Computed values

* Al(dmap) adsorbed on Al/Ni-terminated NiAl(110), dmap: 1-dimethylamino-2-propoxide: rev-vdW-DF2 (remark: this method missed its lab check) formation energy referenced to solid Al and gas-phase CH4, H2O, NH3 and H2 1.93 eV
* the gas-phase reaction Sc(iBu)Cl2 → ScCl2 + iBu: PBE0-D3(BJ) reactant Sc-C distance to the leaving group 2.124 Å, sum of Wiberg-Mayer bond orders to the leaving ligand 0.81, relaxed force constant of the breaking bond 179 N/m, sum of Bader atomic charges over the leaving ligand in the reactant -0.49 e, electronic dissociation energy with fragments kept at their geometries in the reactant 331 kJ mol⁻¹
* the reaction CCH2CH2CCCH2CHC* → CCH2CH2C* + CCH2CHC* on Ir(211) precovered with 3.7 O per nm², 1.09 nm² cell: harmonic transition-state theory on r²SCAN+rVV10//rev-vdW-DF2 (remark: the same calculation in rev-vdW-DF2 missed its lab check on clean surfaces' barriers; the layer rearranges into a higher form than its reference, and a lower one may exist) log10 of the forward rate constant in s⁻¹ at 200 °C 3.4, log10 of the forward rate constant in s⁻¹ at 300 °C 5.1, log10 of the forward rate constant in s⁻¹ at 400 °C 6.2
* Heusler MgNi2In in Fm-3m: HSE06 (remark: not checked against measurements; this method has a lower state, which isn't used) ρλ at constant λ 7.60 ×10⁻¹⁶ Ω m²
* complex of H with a Ge dangling bond (three Ge neighbors) in the vicinity of the Ge(001)/HfO2 interface, 0.4 Å deep in Ge, interface 1, top HfO2/Ge(001) interface: HSE06 (remark: one site in one model) spin-only total magnetic moment of the supercell, charge state 0 0.00 μ_B
* Ir(PF3)3 on the mixed aluminum/iridium-terminated IrAl (110) surface: RPBE//rev-vdW-DF2 (remark: the same calculation in rev-vdW-DF2 missed its lab check) E_f (vs. Ir(s), HF(g), PH3(g), H2(g)) -4.95 eV
* copper, relaxed using the r2SCAN functional: HSE06 mean Fermi velocity vF 14.7 ×10⁵ m/s
* a-SiO2 slab with 4.1 surface OH per nm², bis(ethylcyclopentadienyl)ruthenium adsorbed on a full inhibitor layer of (diethylamino)trimethylsilane (bound by SiMe3(NEt2) + H* → SiC3H9* + C4H11N; 2.8 per nm²), surface cell area 1.45 nm², p = 10 Pa: transition-state theory on optB88-vdW//r²SCAN+rVV10 (remark: not checked against measurements; one patch of a glass that a learned potential made; the slab has a lower form; with estimated vibrations) log10 of the equilibrium site occupancy (fraction of sites) by the intact molecule at 250 °C, neglecting reactions -6.9